DFT results

When In5AlP4As2 (space group #8) is calculated with PBE+D3(BJ), the CBM effective mass is 0.05 m0.
We ran GGA-PBE on Sc2AlN3 (space group I-4m2) and found that its CBM effective mass is 0.67 m0.
We ran LDA on Y2InGaO6 (space group #187) and found that its CBM effective mass is 0.36 m0.
When CdZnTe2 (space group #115) (+0.8% axial strain in the [001] direction) is calculated with PBEsol+D3(BJ), the CBM effective mass is 0.08 m0.